Computed values

Calculations on Ba2HfZrO6 [P4/mmm] (-2.4% biaxial strain in the (001) plane) with HSE yield a computed band gap Eg of 4.85 eV.

Calculations on hexagonal HfAg2 [P6/mmm] with HISS yield an average DOS within approximately ±0.2 eV of the Fermi level of 0.496 states/eV per atom, a Fermi-surface average of vF of 6.015 10⁵ m/s, a VRH shear modulus G of 44.23 GPa, an E_VRH of 117.2 GPa, a second-order elastic constant C11 of 201.2 GPa and a second-order elastic constant C12 of 92.38 GPa.

Calculations on rhombohedral ordered Ga0.5Al0.5Bi [R3m] with r²SCAN yield an a-axis lattice constant of 4.500 angstrom, a lattice parameter c of 22.02 angstrom, a density of 6.638 g/cm³ and an avg. NN distance rNN of 2.752 angstrom.

With r²SCAN, we obtain for tetragonal yttrium oxytelluride (Y2O2Te) [I4/mmm] (at 5 GPa) (remark: without LO-TO splitting) a maximum zone-center phonon frequency (no LO-TO splitting) of 544 cm^-1.

Calculations on monoclinic Bi2SSeTe [P21/m] with rVV10 yield a bulk modulus B0 of 32 GPa.

With BLYP, we obtain for orthorhombic ordered Ga0.75Al0.25P0.5Sb0.5 [Cmm2] (remark: without LO-TO splitting) a maximum zone-center phonon frequency (no LO-TO splitting) of 344 cm^-1.

With r²SCAN, we obtain for CaAl2Se4 [I422] (remark: doubtful) a harmonic average of the effective mass of holes over crystal directions of 1.005 m_0.

With revTPSS, we obtain for orthorhombic Sc5InN6 [Pmmm] (remark: doubtful: it includes the strain energy of another functional's geometry) a heat of formation of -1.62 eV atom⁻¹.

Calculations on orthorhombic CaYC4 [Cmmm] with r²SCAN yield a minimum optical phonon frequency ω_min at the Γ point (imaginary modes negative) of 101.9 cm^-1.

Calculations on trigonal HfNb2S6 [P-31m] with vdW-DF-cx yield a heat of formation of -1.31 eV atom⁻¹.

Calculations on cubic TiMo3 [Fm-3m] with r²SCAN+rVV10 yield a cell volume per atom of 15.5 Å³ per atom.

Calculations on tetragonal CaAuMgSi2 [I-4m2] with GGA-PBEsol yield a minimum optical phonon frequency ω_min at the Γ point (imaginary modes negative) of 102.6 cm^-1.